First-principles data

When antipolar orthorhombic (Pbca) Hf0.5Zr0.5O2 with Si on 6.25% of the cation sites (clamped to the polar phase's (001) plane at +3% biaxial strain, in its own lowest orientation, one quasi-random Hf15Zr15Si2O64 cell) is calculated with DFT-PBEsol (remark: not checked against measurements), the E − E(monoclinic film) is 128.9 meV per formula unit.
We ran r2SCAN+rVV10 on Si-substituted Pbca HfO2 (antipolar orthorhombic), Si/(all cations) = 6.25% (lattice-matched to the polar phase's (001) plane under +3% biaxial strain, own minimum-energy orientation, cation disorder from a single Hf30Si2O64 SQS) (remark: not checked against measurements) and found that its E − E(monoclinic film) is 119.8 meV per formula unit.
When polar orthorhombic (Pca21) Hf0.5Zr0.5O2 with Ge on 6.25% of the cation sites (clamped to the polar phase's (001) plane at +3% biaxial strain, in its own lowest orientation, one quasi-random Hf15Zr15Ge2O64 cell) is calculated with DFT-PBEsol (remark: not checked against measurements; the best-oriented polar phase is strongly distorted), the E − E(monoclinic film) is 76.4 meV per formula unit.
When antipolar orthorhombic (Pbca) ZrO2 with Ge on 6.25% of the cation sites (clamped to the polar phase's (001) plane at +3% biaxial strain, in its own lowest orientation, one quasi-random Zr30Ge2O64 cell) is calculated with DFT (LDA) (remark: not checked against measurements), the E − E(monoclinic film) is 112.1 meV per formula unit.
We ran DFT-PBEsol on Al-doped antipolar orthorhombic Pbca ZrO2 with 6.25% Al on the cation sites and 1.56% charge-compensating O vacancies on the O sites (lattice-matched to the polar phase's (111) plane under +3% biaxial strain, own minimum-energy orientation, cation disorder from a single Zr30Al2O63 SQS) (remark: not checked against measurements) and found that its E − E(monoclinic film) is 68.4 meV per formula unit.
We ran DFT-r2SCAN on Si-substituted Pbca ZrO2 (antipolar orthorhombic), Si/(all cations) = 6.25% (lattice-matched to the polar phase's (001) plane under +1% biaxial strain, own minimum-energy orientation, cation disorder from a single Zr30Si2O64 SQS) (remark: not checked against measurements) and found that its E − E(monoclinic film) is 97.5 meV per formula unit.